Computed values

r2SCAN+U gives Li6NiFe(CO3)2(PO4)2 [Pm] a hole effective mass along the a axis of 2.9 mₑ.

DFT-r2SCAN gives RePbO4I [Pmn2_1, #31] a hole effective mass along the a axis of 0.30 mₑ and a c-axis hole effective mass of 1.3 mₑ.

r2SCAN+rVV10 predicts that C13H11CuN3O6 [P-1] has an effective hole mass 19° away from the [10−1] direction of 21 mₑ and a hole effective mass at 16° from the b axis of 33 mₑ.

DFT-r2SCAN gives CuCaO2 [P2_1/c, #14] a hole effective mass at 6° from the c axis of 1.9 mₑ, a b-axis hole mass mh,b of 2.4 mₑ and a hole effective mass at 6° from the normal to the bc plane of 21 mₑ.

DFT-r2SCAN gives ZrCuYS4 [Imma, #74] a hole effective mass along the a axis of 0.29 mₑ, a c-axis hole effective mass of 0.82 mₑ and a b-axis hole mass mh,b of 1.9 mₑ.

DFT-r2SCAN predicts that Sn4AuK3 [Pmmn, #59] has a c-axis hole effective mass of 0.28 mₑ and a hole effective mass along the a axis of 0.45 mₑ.

DFT-r2SCAN gives TbSeO3Cl [Pnma, #62] a hole effective mass along the a axis of 2.9 mₑ, a c-axis hole effective mass of 4.7 mₑ and a b-axis hole mass mh,b of 8.6 mₑ.

r2SCAN+rVV10 gives Cs2AtBr7 [I4/mmm, #139] a c-axis hole effective mass of 0.096 mₑ.

DFT-r2SCAN gives SrPaMoO6 [P-31c] a mh* (ab plane) of 11 mₑ and a c-axis hole effective mass of 43 mₑ.

DFT-r2SCAN predicts that YLaO2Se [P2_1/m, #11] has a b-axis hole mass mh,b of 0.36 mₑ, an effective hole mass 2° away from the [101] direction of 2.0 mₑ and an effective hole mass 7° away from the [10−1] direction of 3.8 mₑ.

r2SCAN+rVV10 predicts that BeBiCsCl6 [P3, #143] has a mh* (ab plane) of 4.3 mₑ and a c-axis hole effective mass of 5.1 mₑ.

r2SCAN+rVV10 predicts that CrRbGeSe3 [P2_1/m, #11] has a b-axis hole mass mh,b of 0.26 mₑ, a hole effective mass at 20° from the c* axis of 1.8 mₑ and a m* of holes at 20° from the a-axis of 11 mₑ.

r2SCAN+U predicts that NiInPuO6 [P-31c] has a mh* (ab plane) of 10 mₑ and a c-axis hole effective mass of 26 mₑ.

r2SCAN+rVV10 gives ordered Rb0.5Li0.5AgTe [C2/m, #12] a b-axis hole mass mh,b of 0.21 mₑ, a hole effective mass at 21° from the c* axis of 2.1 mₑ and a [10−1] hole mass of 6.0 mₑ.

r2SCAN+U gives NiMgLa2O6 [R-3, #148] a mh* (ab plane) of 3.8 mₑ and a c-axis hole effective mass of 1.8 mₑ.

DFT-r2SCAN gives SrSbO2I [Cmcm] a hole effective mass along the a axis of 1.1 mₑ, a c-axis hole effective mass of 1.5 mₑ and a b-axis hole mass mh,b of 6.5 mₑ.